Simulation summary

With SevenNet-l3i5 (machine-learned potential), we obtain for MgZnSiO4 in I2_12_12_1, #24 a G_VRH of 44.04 GPa, an E_Hill of 117.5 GPa, a Voigt-Reuss-Hill Poisson ratio ν_VRH of 0.334, a longitudinal wave velocity of the polycrystalline aggregate of 6.939 km/s, a transverse elastic wave velocity in the polycrystal of 3.463 km/s and a Debye temperature from elastic constants of 508.9 K.
Calculations on AsSb3Se2Te4 in R3m, #160 with PET-OMat-S+D3(BJ) (machine-learned potential) yield a G_VRH of 17.96 GPa, an E_Hill of 45.92 GPa and a Voigt-Reuss-Hill Poisson ratio ν_VRH of 0.279.
Calculations on wurtzite SiGe in P63mc with MACE-MPA-0 (machine-learned potential) yield a G_VRH of 46.44 GPa, an E_Hill of 116.0 GPa and a relative energy E_rel (reference: P3m1 structure) of 8.30 meV atom⁻¹.
With PET-OMat-S (machine-learned potential), we obtain for SrCuGaP2 in I-4m2, #119 a G_VRH of 23.71 GPa, an E_Hill of 62.97 GPa, an elastic constant C11 of 141.1 GPa, an elastic constant C12 of 22.25 GPa, an elastic constant C13 of 32.42 GPa and an elastic constant C33 of 97.66 GPa.
With MACE-MPA-0 (machine-learned potential), we obtain for Sr2ZrPbO6 in Fm-3m, #225 a G_VRH of 65.93 GPa, an E_Hill of 170.7 GPa, an elastic constant C11 of 259.1 GPa, an elastic constant C12 of 78.17 GPa, an elastic constant C44 of 53.26 GPa and a Voigt-Reuss-Hill Poisson ratio ν_VRH of 0.294.
With MACE-MPA-0 (machine-learned potential), we obtain for BaZn2PAs in P3m1, #156 a G_VRH of 28.97 GPa, an E_Hill of 74.52 GPa, an elastic constant C11 of 101.1 GPa, an elastic constant C12 of 31.84 GPa, an elastic constant C13 of 38.84 GPa and an elastic constant C33 of 102.1 GPa.
Calculations on ScYN2 in P4/mmm with WC yield a G_VRH of 138.8 GPa, an E_Hill of 331.0 GPa, an elastic constant C11 of 359.4 GPa, an elastic constant C12 of 77.14 GPa, an elastic constant C13 of 88.85 GPa and an elastic constant C33 of 386.7 GPa.
With PET-OMat-S (machine-learned potential), we obtain for SnSi4CGe4 in R3m, #160 a G_VRH of 36.05 GPa, an E_Hill of 92.42 GPa, an elastic constant C11 of 109.2 GPa, an elastic constant C12 of 48.05 GPa, an elastic constant C13 of 43.29 GPa and an elastic constant C33 of 153.5 GPa.